First-principles data

[r²SCAN] low-density a-InGaZnO₄ (ρ = 5.53 g/cm³), Zn atom (bonded to 5 O; to 4 O without the defect; 2.41 Å from the defect) at interstitial H (charge -1; as a hydroxyl; nearest metals Zn at 2.4 Å, Ga at 2.5 Å, In at 2.5 Å, In at 2.8 Å and Ga at 3.2 Å) (remark: such values missed their lab check; a learned potential made the glass; metals trap two of the electrons, and in HSE06 such forms are almost never as stable as charge +1; includes a lasting rearrangement of the glass): ⁶⁷Zn C_Q = -18.0 MHz, η_Q = 0.73